DFT results

compound	symmetry	system	method	remark	result
Sb4Se3Te3	-	neutral tellurium-site vacancy (site 1 of 3) in a sheet, 20-atom cell	r2SCAN+D4	doubtful	ionization energy 5.14 eV
orthorhombic InAl2N3	Imm2, #44	neutral nitrogen-site vacancy (next to 2 Al), 54-atom cell, from the pure elements	MACE-MPA-0+D3(BJ) (machine-learned potential)	-	formation energy 2.82 eV
trigonal Ni3Cu2Al	P-3m1, #164	(0001) face, 12.3 Å film	r2SCAN+rVV10	-	density of states within about 0.2 eV of the Fermi level 0.870 states/eV per atom
monoclinic Mg2ZrIr3	P2/m, #10	hafnium substitutional on zirconium, 1 in 8	HSE06	doubtful: it includes the strain energy of another functional's geometry	substitution energy -0.23 eV
Sr2Ti2Bi2OF2	I4/mmm	(100) surface, 8.1 Å film	r2SCAN	-	mean distance to the nearest neighbour 2.349 Å; distance between the film's outermost nuclei 6.661 Å; shortest distance between two atoms 1.920 Å
hexagonal KSrSb	P6_3/mmc, #194	-	LDA	-	calculated widest gap near the Fermi level 0.391 eV; calculated gap between filled and empty levels 0.391 eV
NbVMo6	P4/mmm	Ta substituting for Nb, 1 in 4	r2SCAN	-	lattice constant a 4.449 Å; lattice constant c 6.296 Å; mean distance from the doped site to its 8 nearest neighbours 2.745 Å; change in volume per atom -0.016 %
tetragonal Sc3Rh2Al	P4/mmm, #123	-	PBEsol	-	formation energy -0.82 eV per atom
Mg9Si5	P63/m	Ge substituting for Si (site 2 of 3), 1 in 10	PBEsol+D3	-	density of states within about 0.4 eV of the Fermi level 0.129 states/eV per atom
hexagonal HfTa2AlC2	P6_3/mmc, #194	titanium substitutional on hafnium, 25% Ti	r2SCAN	-	density of states within about 0.4 eV of the Fermi level 0.263 states/eV per atom
orthorhombic V6CrRu5	Immm, #71	-	PBEsol	-	bulk modulus 273 GPa
trigonal GaB5P6	P3m1, #156	-	MACE-MPA-0 (machine-learned potential)	-	formation energy -0.27 eV per atom
tetragonal CoPt	P4/nmm, #129	(101) face, 10.0 Å film	r2SCAN	-	magnetic moment 1.16 μB per atom
tetragonal SnSi9	I-4, #82	neutral silicon-site vacancy (site 2 of 3), 30-atom cell, Sn-rich	MS1	doubtful: it includes the strain energy of another functional's geometry	formation energy 3.65 eV
hexagonal Hf2Si	P-62m, #189	-	r2SCAN	-	elastic constant C33 208.5 GPa; elastic constant C44 106.7 GPa; Poisson's ratio (Hill average) 0.240; longitudinal speed of sound in a polycrystal 4.862 km/s; transverse speed of sound in a polycrystal 2.843 km/s; elastic Debye temperature 352.6 K
RbScO2	I-42d	Y substituting for Sc, 1 in 8	PBEsol	-	calculated widest gap near the Fermi level 3.489 eV; calculated gap between filled and empty levels 3.489 eV